LaTaO4 in P-4m2, on the lattice of LuTaO4 by DFT-PBEsol → CBM effective mass 0.73 m_0
ordered InSe0.5S0.5 in Pm by PBE+D3(BJ) → CBM effective mass 0.10 m_0
Li2NbPO6 in R3 by DFT-PBE → CBM effective mass 1.73 m_0
ordered Mg0.4Zn0.6O in Imm2, +0.5% biaxial strain in the (001) plane by DFT-r2SCAN → CBM effective mass 0.28 m_0
ZnGe2O3, ultrathin sheet by DFT (LDA) → CBM effective mass 0.76 m_0
BiTeI, sheet by WC+SOC → CBM effective mass 0.44 m_0
MnHfO3 in R3c, +0.75% biaxial strain in the (0001) plane by DFT-PBE → CBM effective mass 0.92 m_0
LiLu4AlS8 in F-43m by LAK → CBM effective mass 0.44 m_0
SrLaGaO4 in I4mm by DFT (LDA) → CBM effective mass 0.66 m_0
calcium bromide chloride in P2/m, +2.4% biaxial strain in the (001) plane, other dimensions held by DFT-PBEsol → CBM effective mass 0.51 m_0
SnCSi2O8 in C2 by SCAN → CBM effective mass 0.66 m_0
ordered In0.125Al0.875N in P3m1, on the lattice of GaAl7N8 by DFT-PBE → CBM effective mass 0.53 m_0
strontium pyrotantalate in Fd-3m, on the lattice of Ca2Ta2O7 by DFT-PBE → CBM effective mass 0.71 m_0
CdMgSSe in P3m1 by PBE+D4 → CBM effective mass 0.16 m_0
Y4AsO4Cl in P2/m, -1% uniaxial strain along [010] by DFT-PBE → CBM effective mass 0.69 m_0
ordered Sc0.5In0.5N in P4/mmm, -0.75% uniaxial strain along [001] by DFT-PBEsol → CBM effective mass 0.12 m_0
ordered Mg0.5Zn0.5Se in Cm by DFT-PBEsol → CBM effective mass 0.14 m_0
Pb2ZnBr6 in I4/mmm by rVV10 → CBM effective mass 0.30 m_0
alpha-Si3N4 in P31c, +2.4% uniaxial strain along [11-20] by GFN1-xTB (tight binding) → CBM effective mass 0.82 m_0 [measured: Si3N4 (amorphous): electron mass 0.5 m_e (film, approximate value)]
Ta3VO10 in Pm by GLLB-SC (remark: doubtful) → CBM effective mass 3.03 m_0
AuCu2I3 in P3m1 by DFT-PBE → CBM effective mass 0.11 m_0
Y2HfTiO7 in Cm, -3% biaxial strain in the (010) plane, other dimensions held by DFT-PBE (remark: doubtful) → CBM effective mass 5.12 m_0
CeOSe in F-43m by DFT-PBE (remark: doubtful) → CBM effective mass 3.33 m_0
In2GaAlP4 in P3m1 by DFT-PBE → CBM effective mass 0.11 m_0
Cd3F2Br2Cl2 in Fmmm, +0.5% uniaxial strain along [001] by DFT (LDA) → CBM effective mass 0.28 m_0
BiGaS2Te in Imm2 by DFT-PBEsol → CBM effective mass 0.72 m_0
ordered Ge0.5Si2.5N4 in Pm, -3.6% biaxial strain in the (001) plane by vdW-DF-cx → CBM effective mass 0.76 m_0
CuGaSiO4 in C2/m by DFT-r2SCAN → CBM effective mass 1.19 m_0
ordered Mg0.2Zn0.8O in R3m, +2% biaxial strain in the (10-10) plane, other dimensions held by DFT-PBEsol → CBM effective mass 0.16 m_0
TiGeO4 in R-3m by SCAN → CBM effective mass 3.33 m_0
ordered AlTe0.5Se0.5 in P-6m2 by PBE+D3(BJ) → CBM effective mass 0.45 m_0
calcium metaantimonate in P-31m, on the lattice of PbSb2O6 by GLLB-SC → CBM effective mass 0.50 m_0